| formula | space group | system | theory | remark | result |
|---|---|---|---|---|---|
| NiVO4 | C2/m | (001) facet, 18.0 Å film | r2SCAN+rVV10 | - | electronic DOS in a window of about ±0.2 eV centered on the Fermi energy 0.190 states/eV per atom; spin polarisation of the electronic states near the Fermi level 96.54 %; maximum site-projected spin moment 1.002 μB |
| BaCaPt | P4/nmm | (101) facet, 12.2 Å film | PBEsol | doubtful | electronic DOS in a window of about ±0.2 eV centered on the Fermi energy 0.491 states/eV per atom |
| YRuSi | P4/nmm | (100) facet, 18.7 Å film | HSE06 | - | electronic DOS in a window of about ±0.2 eV centered on the Fermi energy 0.555 states/eV per atom |
| Sn2Si3C4Ge | Imm2 | (010) surface, 6.9 Å film | r2SCAN+SOC | - | electronic DOS in a window of about ±0.2 eV centered on the Fermi energy 0.169 states/eV per atom |
| SrCu | - | (11-20)-oriented slab, about 8 Å thick, with Au for the outermost Cu | LDA | - | electronic DOS in a window of about ±0.2 eV centered on the Fermi energy 0.547 states/eV per atom |
| hexagonal CoS | - | (10-10) facet, 14.3 Å film | r2SCAN+rVV10 | - | electronic DOS in a window of about ±0.2 eV centered on the Fermi energy 0.691 states/eV per atom |
| CuClI | C2/m | ultrathin sheet, 2 layers | TM | - | electronic DOS in a window of about ±0.2 eV centered on the Fermi energy 0.646 states/eV per atom |
| Zr4PtSi | P4/mcc | (101) facet, 4.2 Å film | PBEsol | - | electronic DOS in a window of about ±0.2 eV centered on the Fermi energy 1.236 states/eV per atom |
| Au8Zn2Sn | C2/m | (100) surface, 7.1 Å film | PBEsol | - | electronic DOS in a window of about ±0.2 eV centered on the Fermi energy 0.279 states/eV per atom |
| UCuGe | P-6m2 | (11-20) facet, 4.1 Å film | HSE06 | - | electronic DOS in a window of about ±0.2 eV centered on the Fermi energy 0.638 states/eV per atom; spin polarisation of the electronic states near the Fermi level 18.94 %; maximum site-projected spin moment 2.587 μB |
| Co2N | Pnnm | (100) facet, 8.4 Å film | HISS | - | electronic DOS in a window of about ±0.2 eV centered on the Fermi energy 0.233 states/eV per atom |
| MnRuNiAl | F-43m | (110) facet, 4.1 Å film | PBEsol | - | electronic DOS in a window of about ±0.2 eV centered on the Fermi energy 0.899 states/eV per atom; spin polarisation of the electronic states near the Fermi level 38.87 %; maximum site-projected spin moment 3.055 μB |
| ScAlGe | C2/m | - | r2SCAN | - | electronic DOS in a window of about ±0.2 eV centered on the Fermi energy 0.362 states/eV per atom |
| TiMnSb | P4/nmm | (001) facet, 12.1 Å film | WC | - | electronic DOS in a window of about ±0.2 eV centered on the Fermi energy 0.525 states/eV per atom |
| BaTiH4 | R-3m | (11-20) facet, 6.9 Å film | r2SCAN | - | electronic DOS in a window of about ±0.2 eV centered on the Fermi energy 0.375 states/eV per atom |
| MgY2CoO6 | R-3 | - | vdW-DF2 | - | electronic DOS in a window of about ±0.2 eV centered on the Fermi energy 0.524 states/eV per atom; spin polarisation of the electronic states near the Fermi level -98.67 %; maximum site-projected spin moment 0.703 μB |